compound  system  theory  remark  ΔBE(Ga 2p3/2) vs. the substrate peak [eV]
amorphous InGaZnO₄ surface at a coverage of 6.9 OH per nm²  surface Ga atom (bonded to 4 O, and to F of the adsorbate; 1.1 Å below the adsorbate-free surface's top heavy atom) beside the adsorbed product of the step O-H* + WF6 → O-WF5* + HF, coverage 0.86 × 10¹⁴ cm⁻²  PBEsol ΔSCF on r²SCAN+rVV10 geometries  its lab check passed, but had no case like this; one small patch, and a learned potential made the glass; the surface is metastable, as it has a lower form; the product may have lower forms  0.72